Calculated properties

Ra3Dy4O9 (R32) was studied in DFT-r2SCAN, where its theoretical density equals 8.73 g/cm3 and its E_hull (compound itself excluded from the hull) equals -22 meV atom⁻¹.

Within r2SCAN+U, LiMn2AsO6 (R3, No. 146) is found to have a theoretical density of 4.81 g/cm3 and an E_hull (compound itself excluded from the hull) of 23 meV atom⁻¹.